Calculated properties

| crystal | system | method | remark | result |
|---|---|---|---|---|
| gaseous SiMe(OH)⁻ | doublet, anion of: hydroxo(methyl)silicon | ωB97X-D3(BJ) | more diffuse functions might bind the anion more; the ion is at best metastable | Si-C distance 1.942 Å; Si-O distance 1.754 Å; C-Si-O angle 95 degrees |
| gaseous SiMe2(SiMe3)⁻ | singlet, anion of: dimethyl(trimethylsilyl)silicon | ωB97X-D3(BJ) | - | Si-C distance (center to ligand) 1.955 Å; Si-Si distance 2.342 Å; C-Si-C angle (at the central atom) 99 degrees; C-Si-Si angle (at the central atom) 97 degrees |
| transition state of the gas-phase ligand exchange Mo(CH2CHCH2)Cp(CO)2 + Si2H6 → MoHCp(CO)2 + CH2CHCH2SiH2SiH3 | along the singlet reaction coordinate | ωB97X-D3(BJ) | - | Si-C distance (forming bond) 2.08 Å; Si-C Mayer bond order (forming bond) 0.72 |
| first intermediate in the aqueous cleavage of the Si-C bond of Si(OH)3-CH(SiH3)2 (a cluster model of SiC or SiCO) by acid hydrolysis with H3O⁺ | 3 further explicit waters, etchant at 1 mol/L, dissociative path; at this point: with the bond whole | B3LYP-D4/C-PCM | - | Si-C distance (bond to the leaving group) 2.291 Å |
| first intermediate on the reaction profile for Si-C bond breaking in water with HF as the etchant (SiCN represented by the Si(NH2)3-CH2SiH3 cluster) | 3 further explicit waters, etchant at 1 mol/L, associative path; at this point: adduct | B3LYP-D4/C-PCM | - | Si-C distance (bond to the leaving group) 1.881 Å; Si-F distance (new bond) 1.741 Å; angle between the new bond and the bond to the leaving group 95 degrees |
| second intermediate in the aqueous cleavage of the Si-C bond of Si(OH)3-CH2SiH3 (a cluster model of SiC or SiCO) by HF | 3 further explicit waters, etchant at 1 mol/L, dissociative path; at this point: with the bond broken and nothing in its place | B3LYP-D4/C-PCM | - | Si-C distance (bond to the leaving group) 3.749 Å |
| an intermediate of the gas-phase silylation Pt(CH3)2(cod) + Si2H6 → Pt(SiH3)(CH3)(cod) + SiH3CH3 | singlet, whose only reacting bonds are the old Pt-C and the new Pt-Si; cod: 1,5-cyclooctadiene | ωB97X-D3(BJ) | - | Si-C distance (bond that the reaction forms) 2.86 Å; Si-C Mayer bond order (bond that the reaction forms) 0.09 |
| gaseous SiMe3(SiMe3) | - | PBE0-D3(BJ) | - | Si-C distance (centre to ligand) 1.883 Å; Si-Si distance (centre to ligand) 2.349 Å; intrinsic atomic orbital charge on the central Si 0.86 e |
| gas-phase ligand-exchange TS for Ga(CH3)3 + SiH2Cl2 → Ga(CH3)2Cl + SiH2ClCH3 | along the singlet reaction coordinate | ωB97X-D3(BJ) | - | Si-C distance (forming bond) 2.11 Å; Si-C Mayer bond order (forming bond) 0.75 |
| gaseous SiMe3(NEtMe) | name: (ethylmethylamino)trimethylsilane | ωB97X-D3(BJ) | - | Si-C distance (center to ligand) 1.878 Å; Si-N distance 1.733 Å; smallest C-Si-C angle 108 degrees; largest C-Si-C angle 110 degrees; smallest C-Si-N angle 109 degrees; largest C-Si-N angle 112 degrees |
| gaseous Si(CF3)3 | name: tris(trifluoromethyl)silicon | ωB97X-D3(BJ) | - | Si-C distance (center to ligand) 1.944 Å; C-Si-C angle 108 degrees |
| gaseous SiMe2(OMe)2 | - | PBE0-D3(BJ) | - | Si-C distance (centre to ligand) 1.856 Å; Si-O distance (centre to ligand) 1.648 Å; intrinsic atomic orbital charge on the central Si 1.55 e; Bader charge on the central Si 3.07 e |
| the transition state of the gas-phase ligand exchange Ru(C2H5)Cp(CO)2 + Si2H6 → RuHCp(CO)2 + CH3CH2SiH2SiH3 | singlet path | ωB97X-D3(BJ) | - | Si-C distance (forming bond) 2.18 Å; Si-C Mayer bond order (forming bond) 0.57 |
| the first transition state in the aqueous cleavage of the Si-C bond of Si(OH)3-CH2SiH3 (a cluster model of SiC or SiCO) by OH⁻ | 6 further explicit waters, etchant at 1 mol/L, associative path; at this point: Si-O forms | B3LYP-D4/C-PCM | - | Si-C distance (bond to the leaving group) 1.861 Å; magnitude of the imaginary frequency 189 cm-1; Si-O distance (forming bond) 2.371 Å; angle between the forming bond and the bond to the leaving group 84 degrees |
| second transition state in the aqueous cleavage of the Si-C bond of Si(OH)3-CH2SiH3 (a cluster model of SiC or SiCO) by F⁻ | no further explicit waters, etchant at 1 mol/L, associative path; at this point: Si-C breaks and H transfer | B3LYP-D4/C-PCM | - | Si-C distance (bond to the leaving group) 2.867 Å; magnitude of the imaginary frequency 267 cm-1 |
| entrance-channel complex of the gas-phase Al(C2H5)3 + SiH2Cl2 → Al(C2H5)2Cl + SiH2ClCH2CH3 exchange reaction | singlet state | ωB97X-D3(BJ) | - | Si-C distance (bond that the reaction forms) 3.45 Å; Si-C Mayer bond order (bond that the reaction forms) 0.02 |
| the first transition state in the aqueous cleavage of the Si-C bond of Si(OH)3-CH2NH2 (a cluster model of a low-k film, as made or after a plasma) by water | 3 further explicit waters, in pure water, associative path; at this point: Si-O forms | B3LYP-D4/C-PCM | - | Si-C distance (bond to the leaving group) 1.893 Å; magnitude of the imaginary frequency 185 cm-1; Si-O distance (forming bond) 2.369 Å; angle between the forming bond and the bond to the leaving group 82 degrees |
| gas-phase ligand-exchange TS for Ni(CH2CHCH2)2 + Si2H6 → NiH(CH2CHCH2) + CH2CHCH2SiH2SiH3 | along the singlet reaction coordinate | ωB97X-D3(BJ) | - | Si-C distance (forming bond) 2.11 Å; Si-C Mayer bond order (forming bond) 0.72 |
| gaseous Si(CH2tBu)(NMe2)3 | - | PBE0-D3(BJ) | - | Si-C distance (centre to ligand) 1.887 Å; shortest Si-N distance (centre to ligand) 1.725 Å; longest Si-N distance (centre to ligand) 1.735 Å; intrinsic atomic orbital charge on the central Si 1.39 e; Bader charge on the central Si 3.07 e |
| the second transition state in the aqueous cleavage of the Si-C bond of Si(CH2SiH3)2(OH)-CH2SiH3 (a cluster model of SiC or SiCO) by acid hydrolysis with H3O⁺ | 3 further explicit waters, etchant at 1 mol/L, dissociative path; at this point: Si-C breaks and H transfer | B3LYP-D4/C-PCM | - | Si-C distance (bond to the leaving group) 2.828 Å; magnitude of the imaginary frequency 460 cm-1 |
| the transition state of the gas-phase reaction Mo(MeCp)(CO)2(NO) + SiH(NH2)3 → MoH(CO)2(NO) + Si(NH2)3(cyclo[C(CH3)CHCHCHCH]) | singlet path; second reactant: a molecular model of a hydride on nitride; surface modeled: silicon nitride | ωB97X-D3(BJ) | another of the model's groups binds in the highest saddle, which may lie too low | Si-C distance (forming bond) 2.24 Å; Si-C Mayer bond order (forming bond) 0.60 |
| first transition state in the aqueous oxidation of the Si-C bond of Si(OSiH3)3-CH3 (a cluster model of a low-k organosilicate) by H2O2 with F⁻ | 3 further explicit waters, etchant at 1 mol/L, its parts already together, multistep oxidation; at this point: Si-O forms and H transfer | B3LYP-D4/C-PCM | - | Si-C distance (bond to the leaving group) 1.853 Å; magnitude of the imaginary frequency 105 cm-1; Si-O distance (forming bond) 2.269 Å; angle between the forming bond and the bond to the leaving group 81 degrees |
| second transition state in the aqueous cleavage of the Si-C bond of Si(OH)2F-CH3 (a cluster model of a low-k organosilicate) by F⁻ | 3 further explicit waters, etchant at 1 mol/L, associative path; at this point: Si-C breaks and 2 H transfers | B3LYP-D4/C-PCM | - | Si-C distance (bond to the leaving group) 2.576 Å; magnitude of the imaginary frequency 904 cm-1 |
| first transition state in the aqueous cleavage of the Si-C bond of Si(OH)3-CH2CH2SiH3 (a cluster model of SiC or SiCO) by HF | 3 further explicit waters, etchant at 1 mol/L, associative path; at this point: Si-F forms and H transfer | B3LYP-D4/C-PCM | - | Si-C distance (bond to the leaving group) 1.880 Å; magnitude of the imaginary frequency 136 cm-1; Si-F distance (forming bond) 2.082 Å; angle between the forming bond and the bond to the leaving group 85 degrees |